Simulation summary

PBE+U gives Ba3Fe2TeO9 (space group P63mc) a heat of formation of -2.40 eV atom⁻¹. vdW-DF gives Li2Zn2InSb (space group #160) a heat of formation of -0.24 eV atom⁻¹. PBE predicts that InSb (space group P4/mmm) (started as P4/mmm) (remark: doubtful: it includes the strain energy of another functional's geometry) has a heat of formation of 0.10 eV atom⁻¹. In experiments on InSb (F-43m), the formation enthalpy is -30.5 kJ/mol (298.15 K). PBE predicts that Ho2Fe15Pb2 (space group #166) has a heat of formation of 0.13 eV atom⁻¹. PBE predicts that Ge2Si (space group #139) has a heat of formation of 0.41 eV atom⁻¹. AM05 predicts that Ta3C2 (space group P63/mmc) (remark: doubtful: it includes the strain energy of another functional's geometry) has a heat of formation of -0.38 eV atom⁻¹. PBEsol predicts that Ti4TaC5 (space group #166) (remark: doubtful: it includes the strain energy of another functional's geometry) has a heat of formation of -0.90 eV atom⁻¹. PET-OMat-S (machine-learned potential) gives ScTlSe2 (space group R-3m) a heat of formation of -1.26 eV atom⁻¹. SCAN gives cubic perovskite calcium titanium trioxide a heat of formation of -3.46 eV atom⁻¹. In experiments on CaTiO3 (Pnma), the formation enthalpy is -1660.6 kJ/mol (298 K). PET-OMat-S (machine-learned potential) gives NaCrTeS4 (space group #10) a heat of formation of -0.51 eV atom⁻¹. PBE+D3(BJ) predicts that In4NPAs2 (space group #1) (remark: doubtful: it includes the strain energy of another functional's geometry) has a heat of formation of -0.02 eV atom⁻¹. r2SCAN gives Li2AgTl (space group Fm-3m) a heat of formation of -0.22 eV atom⁻¹.